{"compound": "gaseous Fe(CO)4(N2)⁺", "system": "doublet, cation of: tetracarbonyl(dinitrogen)iron", "method": "ωB97X-D3(BJ)", "zero-point energy [eV]": 1.119}
{"compound": "gaseous Mg(tBu)2", "system": "name: bis(tert-butyl)magnesium", "method": "ωB97X-D3(BJ)", "zero-point energy [eV]": 6.541}